First-principles data

With r2SCAN meta-GGA, we obtain for Pca2₁ ZrO<sub>2</sub> with 12.5% Y on cation sites, compensated by vacancies on 3.12% of O sites (clamped to the polar phase's (001) plane at 0% biaxial strain, in its own lowest orientation, one quasi-random Zr28Y4O62 cell) (remark: not checked against measurements) a pseudocubic short-axis length of 5.112 angstrom, an intermediate pseudocubic lattice constant of 5.166 angstrom and a pseudocubic long-axis length of 5.298 angstrom. With HSE06 hybrid DFT, we obtain for a pair made of a substitutional Mg impurity at the Si site and an interstitial O atom (Mg<sub>Si</sub>–O<sub>i</sub>) in beta-Si<sub>3</sub>N<sub>4</sub> (charge -1, spin 1/2, about Cs symmetry, nucleus: N with 2 Si at 1.64 to 1.65 Å and 1 Mg at 1.91 Å, 3.89 Å from the atom with the most spin) a ¹⁴N isotropic hyperfine coupling constant of 2.03 MHz, a nitrogen-14 anisotropic hyperfine parameter (A∥ − a)/2 of 0.69 MHz, a C<sub>Q</sub>(¹⁴N) of 1.61 MHz, an asymmetry parameter η of 0.32, a N↑ − N↓ in the atom's Voronoi cell of 0.011 electrons and a site-projected net spin of s character (PAW sphere) of 0.001 electrons.